With rev-vdW-DF2, we obtain for the reaction Ru(CH3C(O)CC(CH3)O)(acac)2* → Ru(acac)2* + CH3C(O)CC(CH3)O* on Al-terminated RuAl(100) (acac: acetylacetonate) a Ru–O distance in the transition state, breaking bond of 2.37 Å, an imaginary frequency of the transition state (magnitude, rigid slab) of 120 cm^-1, a Bader charge on the adsorbate in the transition state (net) of -3.88 e and a ZPVE correction to the forward barrier height of -0.03 eV.
With rev-vdW-DF2, we obtain for the reaction Ru(acac)3* + O* → Ru(acac)2* + CH3C(O)2CHC(CH3)O* on Ru(10-15) (acac: acetylacetonate) (remark: the saddle is only one stage's, and another may be higher; the barrier may be far too high, as the path may not begin at the reactant's lowest pose; DFT didn't follow the whole path) a Ru–O distance in the transition state, breaking bond of 2.67 Å, a forming C-O bond distance at the TS of 1.49 Å, an imaginary frequency of the transition state (magnitude, rigid slab) of 153 cm^-1, a Bader charge on the adsorbate in the transition state (net) of -1.92 e and a ZPVE correction to the forward barrier height of -0.02 eV.